{"compound": "m-Hf0.5Zr0.5O2 (001) slab in vacuum (P21/c, 6 cation layers)", "system": "interleaved Hf and Zr planes, top and bottom surfaces each with 4 H2O adsorbed per 27 Å² cell", "method": "r²SCAN+rVV10", "remark": "not checked against measurements; some molecules are loosely bound and turn easily; sensitive to the arrangement of H", "mean cation–O bond length for 2-coordinate O on the lower-vacuum-level side [angstrom]": 2.03, "average Bader charge of 2-fold cation-coordinated oxygen at the lower-vacuum-level surface [e]": -1.28}